Calculations on TiN(001) on HfSiO4(101) (zircon structure) with r2SCAN+rVV10 with HSE06 band edges yield an electron barrier of 3.03 eV.

Calculations on a CrB₄(001) contact to TiO₂(101) [P4₂/mnm] with r2SCAN+rVV10 with HSE06 band edges (remark: this method failed a lab check: a barrier's change between two metals on one substrate) yield an electron barrier of 0.552 eV and a hole barrier of 2.82 eV.

Calculations on a Ta₅N₆(101̄0) contact to Rb₂PtS₂(001) with r2SCAN+rVV10 with HSE06 band edges (remark: this method failed a lab check: a barrier's change between two metals on one substrate) yield an electron barrier of 0.313 eV and a hole barrier of 2.10 eV.

Calculations on a V(111) contact to Rb₂SnCl₆(111) with r2SCAN+rVV10 with HSE06 band edges (remark: this method failed a lab check: a barrier's change between two metals on one substrate) yield an electron barrier of -0.348 eV and a hole barrier of 4.12 eV.

Calculations on a Ca(110) contact to Bi₂TeO₅(100), fit 2 with r2SCAN+rVV10 with HSE06 band edges (remark: this method failed a lab check: a barrier's change between two metals on one substrate) yield an electron barrier of 0.130 eV and a hole barrier of 2.96 eV.

Calculations on R-3m Bi3Se4(0001) on P63/mmc MoTe2(0001) with r2SCAN+rVV10 with HSE06 band edges (remark: this method failed a lab check: a barrier's change between two metals on one substrate) yield an electron barrier of 0.520 eV and a hole barrier of 0.689 eV.

With r2SCAN+rVV10 with HSE06 band edges, we obtain for a Cu₃Au(100) contact to HoN(100) (remark: this method failed a lab check: a barrier's change between two metals on one substrate; 4f levels left out) an electron barrier of -0.168 eV and a hole barrier of 0.998 eV.

Calculations on a V₆Si₅(110) contact to Ca₂Ge(100), fit 2 with r2SCAN+rVV10 with HSE06 band edges (remark: this method failed a lab check: a barrier's change between two metals on one substrate) yield an electron barrier of 0.387 eV and a hole barrier of 0.307 eV.

Calculations on a MnPd(110) contact to trigonal Si₃N₄(101̄0) with r2SCAN+rVV10 with HSE06 band edges (remark: this method failed a lab check: a barrier's change between two metals on one substrate) yield an electron barrier of 4.18 eV and a hole barrier of 1.96 eV.

Calculations on a Be contact on SiGe(110) with r2SCAN with HSE06 band edges yield an electron barrier of 0.527 eV and a hole barrier of 0.508 eV.

Calculations on Fm-3m Pd(111) on Fm-3m K2PtCl6(110), fit 3 with r2SCAN+rVV10 with HSE06 band edges (remark: this method failed a lab check: a barrier's change between two metals on one substrate) yield an electron barrier of 0.323 eV and a hole barrier of 2.60 eV.

With r2SCAN+rVV10 with HSE06 band edges, we obtain for Pm-3m PrMg(100) on P-3m1 Mg3Sb2(0001) (remark: this method failed a lab check: a barrier's change between two metals on one substrate; 4f levels left out) an electron barrier of -0.340 eV and a hole barrier of 0.858 eV.

Calculations on the interface between Rh(001) and brookite-type TiO₂(001) with r2SCAN+rVV10 with HSE06 band edges yield an electron barrier of 0.923 eV. Experiment gives Rh on TiO2 (rutile) a Schottky barrier for electrons of 0.6 eV (n-type, in air).

With r2SCAN+rVV10 with HSE06 band edges, we obtain for P63/mmc Zr(0001) on C2/m In2Ge2O7(110) (remark: this method failed a lab check: a barrier's change between two metals on one substrate) an electron barrier of -0.272 eV and a hole barrier of 4.15 eV.

With r2SCAN+rVV10 with HSE06 band edges, we obtain for an Al(110) contact to SrCN₂(011̄2) (remark: this method failed a lab check: a barrier's change between two metals on one substrate) an electron barrier of 0.894 eV and a hole barrier of 3.51 eV.

Calculations on a ScSe(100) contact to Sr₂TiO₄(001) with r2SCAN+rVV10 with HSE06 band edges (remark: this method failed a lab check: a barrier's change between two metals on one substrate) yield an electron barrier of -0.225 eV and a hole barrier of 3.76 eV.